DFT results

r2SCAN gives the (110) surface of TiAu4 (space group I4/m) (13.7 Å film) a mean density of states in a window of roughly ±0.2 eV centred on E_F of 0.497 states/eV per atom.
r2SCAN predicts that tetragonal Hf1 O6 Sr2 Zr1 (space group I4/m) (remark: doubtful: it includes the strain energy of another functional's geometry) has a formation energy of -3.61 eV/atom.
LDA predicts that a (110) slab of monoclinic Ag2 Mg1 (space group C2/m) (11.9 Å film) (remark: doubtful: it includes the strain energy of another functional's geometry) has an E_surf of 1.16 J/m^2.
PBE predicts that a neutral Zn vacancy (3-fold site) in a sheet of Zn2PI (36-atom cell, from the pure elements) (remark: doubtful) has a formation energy E_f of 2.58 eV.
PBEsol gives a (100) slab of tetragonal Al2 La1 Pd2 (space group P4/nmm) (8.8 Å film) a nearest-neighbor distance averaged over all atoms of 2.595 angstrom, a distance between the top and bottom atomic planes of the slab of 6.881 angstrom and a shortest interatomic distance of 2.467 angstrom.
PBEsol gives the C_{N} defect (site 2 of 2) in beta-silicon nitride (1 in 16) a total spin magnetic moment of the cell of 1 μ_B and a largest single-site spin moment (m_max) of 0.373 μ_B.
r2SCAN+rVV10 gives monoclinic S4 Sn1 V1 (space group C2/m) a net magnetization of 0.17 μB per atom.
MACE-MPA-0 (machine-learned potential) gives the Al_{Sn} defect (4-fold site) in tetragonal Sn3N4 (tin(IV) nitride) (space group I4_1/amd) (1 in 12) a substitution energy E_sub of -2.11 eV.
PBEsol predicts that the Mn_{Cd} defect in tetragonal Cd2 S1 Se1 (space group P-4m2) (25% Mn) has a theoretical largest gap near E_F of 0.315 eV and a theoretical ε(lowest unoccupied) − ε(highest occupied) of 0.315 eV.
LDA gives the Sn_{Ga} defect in rhombohedral Al3 As3 Bi1 Ga1 (space group R3m) (1 in 4) (remark: doubtful: it includes the strain energy of another functional's geometry) a substitution energy E_sub of 1.16 eV.
LDA gives a (001) slab of MoPt2-type VNi2 (11.3 Å film) an E_surf of 3.58 J/m^2.
PBE+D3(BJ) gives a 2D form of SiP (silicon phosphide) a theoretical largest gap near E_F of 1.890 eV and a theoretical ε(lowest unoccupied) − ε(highest occupied) of 1.890 eV.
PBEsol predicts that the neutral V_{Y} defect in cubic C1 Rh3 Y1 (space group Pm-3m) (40-atom cell) has an average outward relaxation of the first-neighbor shell around the defect of -0.013 angstrom and a largest displacement magnitude among host-lattice atoms of 0.033 angstrom.
PBEsol predicts that a (100) slab of orthorhombic Au1 Co1 Si2 (space group Pmn2_1) (5.3 Å film) (remark: doubtful: it includes the strain energy of another functional's geometry) has an E_surf of 1.53 J/m^2.
PET-OMAD-S (machine-learned potential) predicts that cubic Ge3 Si4 Sn1 (space group P-43m) has an average volume per atom of 22.6 Å^3/atom.
PET-OMat-S (machine-learned potential) predicts that a (110) slab of monoclinic Ga1 K3 P2 (space group C2/c) (21.8 Å film) has an E_surf of 0.19 J/m^2.